{"formula": "Hf2WIrO8", "sg": "Cmm2", "case": "neutral hafnium-site vacancy (V_Hf) (site 2 of 2), 24-atom supercell", "xc": "AM05", "density of states within about 0.4 eV of the Fermi energy [states/eV per atom]": 0.418}
{"formula": "NbS2Br2", "case": "substitutional iodine on the bromine site (I_Br) in a sheet, 1 in every 12 substituted", "xc": "WC", "valence band maximum below the vacuum level [eV]": 5.58}
{"formula": "(110) Zr4CoPt surface", "sg": "P4/mcc", "case": "slab thickness = 9.1 Å", "xc": "hybrid DFT (HSE06)", "calculated bandgap energy [eV]": 0.00}
{"formula": "Hf5ZrTi2N4", "sg": "P1", "case": "neutral Ti vacancy, 36-atom cell", "xc": "DFT (r2SCAN)", "density of states within about 0.4 eV of the Fermi energy [states/eV per atom]": 0.474}
{"formula": "TiTaW2", "sg": "F-43m", "case": "neutral oxygen at an interstitial site (O_i), 32 atoms per supercell, pure elements as reference", "xc": "DFT (r2SCAN)", "defect formation enthalpy ΔH_f [eV]": -3.05}
{"formula": "(100) ErTiSi surface", "sg": "P4/nmm", "case": "slab thickness = 4.0 Å", "xc": "DFT (PBEsol)", "magnetization M [Bohr magnetons per atom]": 1.13}
{"formula": "ScZrPSe", "sg": "R3m", "case": "neutral selenium-site vacancy (V_Se), 52 atoms per supercell, pure elements as reference", "xc": "hybrid DFT (HSE06)", "remark": "doubtful: it includes the strain energy of another functional's geometry", "defect formation enthalpy ΔH_f [eV]": 4.26}
{"formula": "SrRh6As4", "sg": "P-6m2", "case": "neutral C interstitial, 33-atom cell", "xc": "DFT (PBEsol)", "density of states within about 0.4 eV of the Fermi energy [states/eV per atom]": 0.479}